Simulation summary

Calculations on W on Mo's site in a stack of monoclinic HfO2(010) between Mo(110) electrodes with 5.6 more O per nm² (interface 1, first electrode layer from the oxide, 9 molybdenum and 2 oxygen neighbours, N = 9.4×10¹³ cm⁻²) with LAK (remark: one site in one model) yield a QTAIM atomic charge of W of 0.41 e.